Calculated properties

breakdown of Al(CH$_3$)$_2$Cl$_2$ already adsorbed on Al/Sc-terminated Al$_3$Sc(111) into Al(CH$_3$)Cl$_2$* and CH$_3$* was studied in RPBE//rev-vdW-DF2 (remark: this method puts whole depositions too far uphill), where its energy of reaction with all species adsorbed separately equals -0.09 eV.
Within r2SCAN+rVV10//rev-vdW-DF2, MoF$_4$(ads) → MoF$_3$(ads) + F(ads) on Si-terminated Mo$_3$Si(110) (remark: this method puts whole depositions too far uphill; a bond is so stretched that an adsorbate may be little more than its pieces) is found to have an energy of reaction with all species adsorbed separately of -0.43 eV.
Within optB88-vdW//rev-vdW-DF2, the reaction cyclo[C(CHC)CHCCHCHCH]* + O* → cyclo[C(CHC)CCCHCHCH]* + OH* on Ru(10-11) (remark: not checked against measurements) is found to have an energy of reaction with all species adsorbed separately of 0.40 eV.
Within RPBE//r2SCAN+rVV10, the reaction C4H7O* → C3H7* + CO* at a full inhibitor layer of butanal (bound by butanal → C4H7O* + H*; 3.8 per nm²) on bare C54 TiSi$_2$(001) surface (1.57 nm² cell) (remark: r2SCAN+rVV10 missed its lab check on layers' densities and losses; the products may lie far above their lowest places; the slab has a lower form) is found to have a reaction energy to the adsorbed products of 1.28 eV.
Within RPBE//rev-vdW-DF2, the loss of one H atom from adsorbed MoO(OH) to the Mo(321) surface, leaving MoO$_2$* and H* (remark: this method puts whole depositions too far uphill) is found to have an energy of reaction with all species adsorbed separately of -1.26 eV.
the reaction CH$_2$CHCHCO* + O* → CHCHCHCO* + OH* on the Rh(111) surface was studied in optB88-vdW//rev-vdW-DF2 (remark: not checked against measurements), where its energy of reaction with all species adsorbed separately equals 0.44 eV.
Within RPBE//rev-vdW-DF2, the surface reaction Ta(NH$_3$)F$_4$(ads) → Ta(NH$_2$)(HF)F$_3$(ads) on N-terminated ε-TaN(10$\bar{1}$1) (remark: this method puts whole depositions too far uphill) is found to have an energy of reaction with all species adsorbed separately of 0.92 eV.
The reaction Mo(CO)6 → Mo(CO)5* + CO* at a full inhibitor layer of (dimethylamino)trimethylsilane (bound by SiMe3(NMe2) → SiC5H14N* + ½ H2; 2.0 per nm²), less one molecule per cell, on W (110), bare (1.48 nm² cell) was studied in rev-vdW-DF2//r2SCAN+rVV10 (remark: not checked against measurements; other bonds change too), where its reaction energy before product desorption, relative to the separated reactants equals -5.51 eV.
H loss from cyclo[CCHCHCHCHCH]* to the surface, giving cyclo[CCCHCHCHCH]* + H*, on Ir(111) was studied in rev-vdW-DF2 (remark: not checked against measurements), where its energy of reaction with all species adsorbed separately equals 0.26 eV.
Within RPBE//rev-vdW-DF2, the reaction AlH(CH3)2Cl* + RuCl(CO)3* → Ru(CH3)Cl(CO)3* + AlH(CH3)Cl* on Al-terminated RuAl(100) (remark: this method puts whole depositions too far uphill) is found to have an energy of reaction with all species adsorbed separately of 0.52 eV.
Within rev-vdW-DF2, Mo(NH$_2$)F$_3$* → Mo(HF)(NH)F$_2$* on the Mo/N-terminated β-Mo$_2$N(001) surface (remark: this method puts whole depositions too far uphill) is found to have an energy of reaction with all species adsorbed separately of 2.11 eV.
Within r2SCAN+rVV10, the reaction AsH2* + H* → AsH* + H2(g) (elimination from an adsorbed fragment; the group's H leaves with the other site's H) at two neighbouring rebonded atoms at a step's foot (Si-AsH2 and Si-H) on otherwise H-covered Si(001)-2×1 with rebonded SB steps (4.73 nm² cell) (remark: not checked against measurements) is found to have a best-site reaction energy, products separated of 1.20 eV.